{"compound": "cubic Li2Pt3Ge", "space_group": "P4332, no. 212", "method": "DFT (r2SCAN)", "density [g cm⁻³]": 11.48, "energy relative to competing phases [meV/atom]": 28, "cohesive energy (E_coh) [eV atom⁻¹]": 4.62, "electronic density of states at the Fermi level N(EF) [per eV per atom]": 0.34}